First-principles data

Within rev-vdW-DF2, the dissociation of adsorbed TiNBr2 into adsorbed TiBr2 and adsorbed N on the N/Ti-terminated (100) surface of TiN (remark: this method missed its lab check) is found to have an Ea from the adsorbed reactant of 2.86 eV.
Within LDA, perovskite SrTiO3 with 1 Ba for Sr in 4 formula units ((111) film at 0% biaxial strain, space group Pm, pseudocubic axes a ≤ b ≤ c) (remark: not checked against measurements; for one orientation of the dopants; the cell is polar, so this may be a frozen ferroelectric's response; its symmetry isn't settled; omits the quantum motion that keeps real SrTiO3 non-polar; includes local shifts around the defects) is found to have an ionic polarization P_ion (nominal charges) of 9.5 μC/cm2.
A surface Ir atom (bonded to 9 Ir, and to 2 C of the adsorbate; 0.1 Å above the adsorbate-free surface's top heavy atom; one of 2 alike) beside intact adsorbed aniline on adsorbate-free Ir(111) (0.98 nm⁻² coverage) was studied in r2SCAN on r2SCAN+rVV10 geometries, where its initial-state Bader charge of Ir (no core hole) equals 0.05 e and its q_Bader(Ir) with the core hole (hole charge included) equals -0.11 e.
Within RPBE ΔSCF on r2SCAN+rVV10 geometries, a surface Co atom (bonded to 7 Si, and to Ga of the adsorbate; 0.6 Å below the adsorbate-free surface's top heavy atom) beside reacted GaEt3 (split into C4H10Ga (on Co and Si) and C2H5 (on Si)) on clean CoSi2(111) surface with Si–Co–Si trilayer termination (0.91 nm⁻² coverage) (remark: its lab check passed, but had no case like this; other products may be lower) is found to have an EB(Co 2p3/2) − EB(substrate Co 2p3/2) of -0.22 eV.
An O atom (bonded to 4 In; 3.02 Å from the defect) at an O vacancy holding two H (charge 0; as two H on metals; the missing O was bonded to 2 In and 2 Zn; nearest metals In at 2.1 Å, Zn at 2.2 Å, Zn at 2.3 Å, In at 2.3 Å and Zn at 3.3 Å) in amorphous indium zinc oxide with an atomic In:Zn ratio of 2:1 was studied in r2SCAN (remark: not checked against measurements; a learned potential made the glass; with the core hole its sign may differ), where its initial-state O 1s core-level shift (CLS) from the mean O binding energy in the defect-free film equals 0.32 eV and its change in the atom's initial-state O 1s binding energy on introducing the defect equals -0.04 eV.
Within r2SCAN on r2SCAN+rVV10 geometries, an O atom (in CHO2; bonded to C) of reacted HCOOH (split into CHO2 (on Si) and H (on Si)) on Si(100)-p(2×2) (clean, buckled dimers) (0.85 nm⁻² coverage) (remark: other products may be lower; less sure, as electrons probably drifted into a level that the hole pulls down) is found to have a q_Bader(O) with the core hole (hole charge included) of -0.68 e and an increase in the adsorbate's Bader electron population with the core hole (an overestimate of the charge transfer) of 0.26.
Within BEEF-vdW on rescaled rev-vdW-DF2 geometries, Hf_Cu in CuAl2(001) (θ phase, Al-terminated, site depth 3.5 Å) (remark: the same calculation in rev-vdW-DF2 missed its lab check on pure metals; a host atom moved far off its site; metastable, as a structure with a displaced host atom lies lower) is found to have a Hf_Cu defect formation energy with chemical potentials from solid Hf and solid Cu of 1.35 eV.
Within optB88-vdW//rev-vdW-DF2, SiHF* dissociation to SiH* + F* over the Ru/Si-terminated CsCl-type RuSi(110) slab (remark: the same calculation in rev-vdW-DF2 missed its lab check; the saddle has no imaginary mode on a rigid slab; the top lies below the separated reactants or products) is found to have an Ea from the adsorbed reactant of 0.66 eV.